Simulation summary

formula  symmetry  case  method  result
silicon (Si)  Fd-3m  Si recoil, E_PKA = 35.7 eV, one run, T = 0 K, 144 atoms, CN = 4 (Si), initial velocity along [-1 -0.52 -0.09], 43° off the PKA→bonded neighbor vector, impact parameter b = 1.2 Å to Si 3.7 Å ahead  r2SCAN molecular dynamics  displacement of the primary knock-on atom from its lattice site at 3.62 fs 0.56 angstrom; displacement of the primary knock-on atom from its lattice site at 5.11 fs 0.78 angstrom; displacement of the primary knock-on atom from its lattice site at 7.42 fs 1.12 angstrom; displacement of the primary knock-on atom from its lattice site at 11.48 fs 1.67 angstrom; displacement of the primary knock-on atom from its lattice site at 16.51 fs 2.34 angstrom; displacement of the primary knock-on atom from its lattice site at 24.59 fs 3.18 angstrom
magnesium oxide (MgO)  Fm-3m  O recoil, PKA bonded to 6 Mg, 184-atom supercell, T = 0 K, recoil about 3° off [100] and 3° from the direction to a bonded neighbor, impact parameter 0.1 Å with the Mg atom 2.1 Å ahead, single trajectory at a PKA energy of 106 eV  r2SCAN molecular dynamics  displacement of the primary knock-on atom from its lattice site at 27.57 fs 0.80 angstrom; displacement of the primary knock-on atom from its lattice site at 42.14 fs 0.86 angstrom; displacement of the primary knock-on atom from its lattice site at 62.02 fs 0.37 angstrom; displacement of the primary knock-on atom from its lattice site at 93.27 fs 0.61 angstrom; displacement of the primary knock-on atom from its lattice site at 138.42 fs 0.15 angstrom; displacement of the primary knock-on atom from its lattice site at 209.94 fs 0.15 angstrom
aluminum nitride (AlN)  P63mc  N recoil, one trajectory in a 192-atom wurtzite supercell at 0 K, primary knock-on atom bound to 4 Al and given 20.6 eV of kinetic energy, impulse approx. 3° from [11-20] and 38° from aiming at a bonded neighbour, launch line offset 0.2 Å from the N atom 3.1 Å ahead  r2SCAN molecular dynamics  displacement of the primary knock-on atom from its lattice site at 26.7 fs 2.75 angstrom; displacement of the primary knock-on atom from its lattice site at 40.75 fs 3.32 angstrom; displacement of the primary knock-on atom from its lattice site at 58.26 fs 3.65 angstrom; displacement of the primary knock-on atom from its lattice site at 88.86 fs 3.50 angstrom; displacement of the primary knock-on atom from its lattice site at 129.65 fs 3.23 angstrom; displacement of the primary knock-on atom from its lattice site at 194.29 fs 3.50 angstrom